TaTl3Po4 [I-43m]
functional: r2SCAN+rVV10
distance to the next valence band: 0.00 eV

LiMgRhO4 (lithium magnesium rhodium oxide) [Imma]
functional: HSE
computed band gap: 1.88 eV

Mo2RuB2 [Pnnm]
functional: r²SCAN
shear modulus: 166 GPa
Young's modulus: 424 GPa
Poisson ratio: 0.28
density: 9.49 g/cm³
hydrostatic bulk modulus: 318 GPa
universal anisotropy index: 0.24

Y2Cr4Ga3C3 (yttrium chromium gallium carbide) [C2/c]
functional: r²SCAN
states at the Fermi level: 0.38 per eV per atom

Pt3V2S8 (platinum vanadium sulfide) [Pbam]
functional: r²SCAN
energy above hull: 50 meV/atom
cohesive energy: 4.56 eV/atom
density: 6.26 g/cm³
formation energy with spin-orbit coupling: -0.713 eV/atom

Cu3AsSe2S2 [C2]
functional: r²SCAN
states at the Fermi level: 0.14 per eV per atom

Mg3Ga3Al intermetallic [C2/m]
functional: r²SCAN
field gradient Vzz (Al): 0.93 ×10²¹ V/m²
field gradient's asymmetry (Al): 0.88
quadrupole coupling size (Al): 3.29 MHz
highest NQR line (Al): 0.889 MHz

Ba4Bi2S (barium bismuth sulfide) [I4/mmm]
functional: r2SCAN+rVV10
hole mass (in the ab plane): 1.6 m_e
hole mass (along c): 0.30 m_e

GdCo12B6 (gadolinium cobalt boride) [R-3m]
functional: r²SCAN
formation energy: -0.24 eV/atom

K3PuF6 [P21/c]
functional: r2SCAN shifted to the HSE06 gap
onset of direct absorption at 1 per μm: 5.93 eV
computed onset above band gap: 2.24 eV
onset of direct absorption at 10 per μm: 6.24 eV
direct absorption at 589 nm: 0.00 per μm
efficiency of an ideal solar cell 0.5 μm thick by direct absorption: 0.0 %

Cs2UO2Se2 [C2/m]
functional: r2SCAN+rVV10
formation energy: -2.27 eV/atom

Ba2In2Bi2As [C2/m]
functional: r2SCAN+rVV10
plasma frequency: 4.38 eV
rms Fermi velocity: 9.54 ×10⁵ m/s
resistivity times mean free path: 26.2 ×10⁻¹⁶ Ω m²
lowest plasma frequency: 1.03 eV
highest plasma frequency: 5.49 eV
resistivity times mean free path along best axis: 16.9 ×10⁻¹⁶ Ω m²

V3CrIr6 intermetallic [P21/m]
functional: r²SCAN
volume: 13.7 Å³/atom

SrCa7Mn6Fe2O24 [Amm2]
functional: r2SCAN+U
site moments (Fe): 3.43 μB

C8H7NO2 [P21]
functional: r2SCAN+rVV10
mean electron effective mass: 10.00 m_e

La3AuN (lanthanum gold nitride) [Ima2]
functional: r2SCAN+rVV10
mean Bader basin volume (La): 24.1 Å³
mean Bader basin volume (Au): 39.2 Å³
mean Bader basin volume (N): 15.4 Å³